Simulation summary

| Compound | Space group | System | lab value | Functional | Calculated band gap [eV] |
|---|---|---|---|---|---|
| MgO (magnesium oxide) | P3m1 | - | MgO (Fm-3m): band gap = 8.0 eV (probably optical gap) | GW (G₀W₀@HSE06) | 6.72 |
| GeSc₂Te₄ | R-3m | ε_biax = +1% in the (0001) plane | - | DFT-LDA | 0.68 |
| Zn₃PbHgS₃Te₂ | Cm | - | - | r2SCAN meta-GGA | 1.29 |
| In₂AlLaO₆ | R-3 | - | - | DSH | 5.48 |
| PdPtAgS3 | C2/m | - | - | TPSSh | 0.90 |
| Y₃MgN | Pm-3m | at the lattice parameters of MgSc₃N | - | r2SCAN meta-GGA | 0.00 |
| ordered Mg₀.₂₅Zn₀.₇₅S₀.₇₅Te₀.₂₅ | Pmn2₁ | - | - | r2SCAN+D4 | 2.77 |
| Ti2PdN | R-3m | - | - | TM | 0.00 |
| Rh₅Sb₃ | Cmmm | - | - | r2SCAN meta-GGA | 0.00 |
| InZn₂KSe₄ | I222 | - | - | evGW0@r2SCAN | 3.01 |
| CdCN₂ (cadmium cyanamide) | R-3m | - | - | HSE06@PBE | 3.54 |
| ordered Cd₀.₂Hg₀.₈S₀.₂Te₀.₈ | Imm2 | at the lattice parameters of MgHg₄STe₄ | - | DFT (PBEsol) | 0.00 |
| Bi₃SbSe₆ | R3m | - | - | r2SCAN+D3(BJ) | 0.50 |
| ordered Sn₀.₅Si₀.₅O₂ | Cmmm | uniaxially strained by -1% along [001] | - | r2SCAN meta-GGA | 3.03 |
| NbRuSi | P-6m2 | - | NbRuSi (TiFeSi type, oI36, Ima2): band gap = 0 eV (a metal, no gap) | HSE06 hybrid DFT | 0.00 |
| Ba2BiSbO6 | R-3 | - | - | HSE06 hybrid DFT | 2.83 |